- polar Pca2₁ phase of Hf<sub>0.5</sub>Zr<sub>0.5</sub>O<sub>2</sub> with 6.25 cat.% Ti, +1% biaxially strained (111) film, disorder represented by a single Hf<sub>15</sub>Zr<sub>15</sub>Ti<sub>2</sub>O<sub>64</sub> SQS, concerted polarization flip via Pbcm as the oxygens pass between cations from one side of their plane to the other: PBEsol (remark: the same calculation in r2SCAN+rVV10 missed its lab check; real films switch at far lower fields) intrinsic coercive field from max. dE/dP along the path, forward switching 14.9 MV/cm, E<sub>c</sub>,int from the path's maximum slope, backward direction 15.8 MV/cm
- monoclinic HfO<sub>2</sub>, Au incorporated on the Hf sublattice (AuHf), charge 0, spin 1/2, about C1 symmetry, nucleus: O with 3 Hf at 2.06 to 2.16 Å and 1 O at 2.36 Å, 2.36 Å from the atom with the most spin: PBEsol on HSE06 geometries (remark: this charge is never the stable one) isotropic hyperfine interaction with the oxygen-17 nucleus -25.3 MHz, A<sub>dip</sub>(¹⁷O) (A∥ = A<sub>iso</sub> + 2A_dip) -36.8 MHz, e²qQ/h for ¹⁷O -3.34 MHz, net unpaired spin inside the atomic Voronoi polyhedron 0.235 electrons